Q: What does rSCAN give for La2CdPbO4Br2 (space group Amm2) (remark: doubtful: it includes the strain energy of another functional's geometry)?
A: The mixing energy relative to LaPbO₂Br and LaCdO₂Br in the I4mm structure is -1.335 meV/atom.